Computed values

crystal, space group, system, functional, remark, result
(110) CaMgAuIn surface, "Cmc21, no. 36", film thickness 8.2 Å, HSE06 hybrid DFT, doubtful, mean density of states in a window of roughly ±0.2 eV centred on E_F 0.369 states/eV per atom
Y2Ni6B, "Fm-3m, no. 225", -, MACE-MPA-0 (machine-learned potential), doubtful: the cell is unstable against strain in DFT, VRH shear modulus G 34.21 GPa; isotropic Young's modulus in the Voigt–Reuss–Hill (VRH) scheme 94.10 GPa; single-crystal elastic constant C11 177.7 GPa; single-crystal elastic constant C12 99.96 GPa; single-crystal elastic constant C44 31.42 GPa; ν_VRH 0.375
NbNi5, "F-43m, no. 216", "Mo_Nb center, 1 in every 4 substituted", SG4, -, ΔE_sub 1.2 eV
LuSBr, Pmmn, -, HSE06+D3(BJ), -, calculated largest energy gap near the Fermi level 3.819 eV; calculated highest occupied to lowest unoccupied eigenvalue gap 3.819 eV
PdAu4Ag4, "I4/mmm, no. 139", "Pt_Ag center, 1 in every 12 substituted", GGA-PBEsol, -, mean density of states in a window of roughly ±0.4 eV centred on E_F 0.309 states/eV per atom
(001) V6W5Mo surface, "Immm, no. 71", film thickness 6.4 Å, r2SCAN+SOC, doubtful: it includes the strain energy of another functional's geometry, E_surf 3.2 J/m2
MgZn3SeTe3, Cm, "(010) surface, 10.7 Å film", DFT-LDA, -, electron affinity 3.9 eV
Cu2SnTe3, "Imm2, no. 44", "Pb_Cu center, 1 in every 10 substituted", SevenNet-l3i5 (machine-learned potential), -, ΔE_sub 0.3 eV
(110) Mg2MnGaN4 surface, "Pmn21, no. 31", film thickness 8.5 Å, HISS, -, electron affinity 2.9 eV
ZrNbN2, "P63mc, no. 186", -, HSE06 hybrid DFT, -, mean density of states in a window of roughly ±0.4 eV centred on E_F 0.297 states/eV per atom; VRH shear modulus G 156.3 GPa; isotropic Young's modulus in the Voigt–Reuss–Hill (VRH) scheme 398.5 GPa; single-crystal elastic constant C11 469.0 GPa; single-crystal elastic constant C12 184.7 GPa; single-crystal elastic constant C13 200.2 GPa
BaSi6, "Cmcm, no. 63", "neutral Si_i center, calculated in a cell of 28 atoms", r2SCAN meta-GGA, -, maximum displacement of a host atom from its unrelaxed position 1.017 Å
(110) Y3AlN surface, "Cmcm, no. 63", film thickness 10.2 Å, HSE06 hybrid DFT, -, calculated band gap E_g 0.0 eV
MnAlSi, Pnma, -, GGA-PBEsol, without LO-TO splitting, highest optical phonon frequency at Γ 510 cm⁻¹
(010) Ti6RuCu5 surface, "Cmm2, no. 35", film thickness 19.6 Å, r2SCAN meta-GGA, -, mean density of states in a window of roughly ±0.2 eV centred on E_F 0.749 states/eV per atom
(110) YSc2Ni3 surface, "P4/mmm, no. 123", film thickness 6.8 Å, HSE06 hybrid DFT, -, calculated band gap E_g 0.0 eV
(010) InGaAs2 surface, "Amm2, no. 38", film thickness 8.2 Å, r2SCAN meta-GGA, doubtful: it includes the strain energy of another functional's geometry, E_surf 0.4 J/m2
YIrGe, "Pnma, no. 62", -, MACE-MPA-0 (machine-learned potential), -, formation energy from the elements -0.9 eV/atom
Pt5S4Se5Te, "P3m1, no. 156", "In_Pt center (site 3 of 5), 1 in every 15 substituted", SG4, doubtful: it includes the strain energy of another functional's geometry, ΔE_sub 0.1 eV
AgGa3Al, "P63mc, no. 186", "neutral Ga_Ag center, 40-atom supercell, referenced to the pure elements", HSE06 hybrid DFT, doubtful: it includes the strain energy of another functional's geometry, defect formation enthalpy ΔH_f 0.4 eV
As3Se4, "C2/m, no. 12", -, r2SCAN+D3(BJ)-ATM, -, calculated band gap E_g 0.0 eV
(100) Ag2CuSnSe4 surface, "I-42m, no. 121", film thickness 5.7 Å, BEEF-vdW, -, mean density of states in a window of roughly ±0.2 eV centred on E_F 0.549 states/eV per atom
CoSb2O6, "P-31m, no. 162", "neutral Co_Sb center, calculated in a cell of 27 atoms", GGA-PBEsol, not the ground state, total spin moment per cell 11 μB; maximum spin magnetic moment on a single atom 2.726 μB
Ta2Rh3, "Fdd2, no. 43", -, SOGGA, -, mean density of states in a window of roughly ±0.4 eV centred on E_F 0.658 states/eV per atom
Ti8Al2C3N3, "P-3m1, no. 164", "Ga_Al center, 12.5% Ga-doped", OFR2, -, mean density of states in a window of roughly ±0.4 eV centred on E_F 0.326 states/eV per atom
(100) InGaPSb surface, "Pmm2, no. 25", film thickness 6.3 Å, HSE06 hybrid DFT, -, ionisation energy 4.8 eV
CdHgZn2Se4, Pm, "neutral Se vacancy (next to 1 Cd, 2 Hg and 1 Zn), 32-atom cell, from the pure elements", r2SCAN+D4+SOC, doubtful: it includes the strain energy of another functional's geometry, defect formation enthalpy ΔH_f 1.6 eV
Pd4Au3Al, I4/mmm, "(100) surface, 4.1 Å film", GGA-PBEsol, doubtful, mean density of states in a window of roughly ±0.2 eV centred on E_F 0.324 states/eV per atom
Cs2VF4, "I4/mmm, no. 139", -, GGA-PBEsol, not the ground state, maximum spin magnetic moment on a single atom 2.338 μB
InBi4Se7, "P-3m1, no. 164", "neutral V_Se center (site 2 of 4), 36-atom supercell, referenced to the pure elements", rVV10, -, defect formation enthalpy ΔH_f 1.3 eV
YPt3As, "I4mm, no. 107", -, GGA-PBEsol, -, mean density of states in a window of roughly ±0.2 eV centred on E_F 0.406 states/eV per atom; VRH shear modulus G 53.75 GPa; isotropic Young's modulus in the Voigt–Reuss–Hill (VRH) scheme 146.2 GPa; single-crystal elastic constant C11 211.3 GPa; single-crystal elastic constant C12 157.6 GPa; single-crystal elastic constant C13 133.0 GPa
CaY2Cu2Al7, "R-3m, no. 166", "Cd_Al center (6-fold site), 1 in every 28 substituted", r2SCAN+rVV10, -, ΔE_sub 0.6 eV
MgScRhPd, F-43m, "(110) surface, 11.2 Å film", optB86b-vdW, -, WF 4.2 eV